Calculated properties

surface step cyclo[CH(SiH)CHCHCHCH]* → (Cp)* + SiH* on the Si-terminated C54-TiSi₂(111) surface by harmonic transition-state theory on rev-vdW-DF2 (remark: this method missed its lab check on barriers; the surface itself rearranges) → log10 of the reverse reaction rate per site in s⁻¹ at unit coverages and 300 °C 8.0
Si(100)-(2×1), with one Cl on each dimer atom, etch step (*Si)2(*SiCl)SiCl + NH3(g) → (*Si)2(*SiCl)Si(NH2) + HCl(g) (NH3 replacing Cl), 1.18 nm² cell by HSE06-D3(BJ)//r2SCAN+rVV10 (remark: its k-points omit Γ, so the gap may be too wide) → computed electronic band gap of the thin slab prior to the step, with surface states included 1.95 eV, E_HOMO − E_vac of the slab before reaction -6.55 eV, energy of the lowest unoccupied state of the initial slab, referenced to vacuum -4.60 eV, computed E_LUMO − E_HOMO of the reacted thin slab (surface states counted, any gas product removed) 1.96 eV, vacuum-referenced energy of the slab's highest occupied state after reaction and desorption of any volatile product -6.26 eV, E_LUMO of the reacted slab (E_vac = 0, any gas product removed) -4.30 eV
diamond (C), W(C) defect, charge state 0, 2 unpaired spins, defect concentration 1e20 cm⁻³ by HSE06 (partly with r2SCAN force constants) + T-matrix and Boltzmann transport (remark: the same calculation in r2SCAN missed its lab check; leaves out scattering by the defect's spin or reorientation; from a small supercell, whose images affect the defect strongly) → κph at T = 200 K 473 W/m·K, κph at T = 400 K 431 W/m·K, κph at T = 600 K 406 W/m·K
unpassivated germanium (100) in the p(2×2) tilted-dimer structure, surface Ge atom (bonded to 2 Ge, and to 2 O of the adsorbate; 0.7 Å below the adsorbate-free surface's top heavy atom; one of 2 alike) beside reacted O2 (split into 2 × O (on Ge)), surface coverage 0.78 nm⁻² by HSE06 ΔSCF on r2SCAN+rVV10 geometries (remark: a 3p hole stands in for the 3d one; other products may be lower) → binding energy Eb of the germanium 3d5/2 level with respect to the vacuum level of the surface without adsorbates (calibrated to one measured line) 34.65 eV, binding energy offset of the germanium 3d5/2 photoemission peak from the substrate's own peak 0.83 eV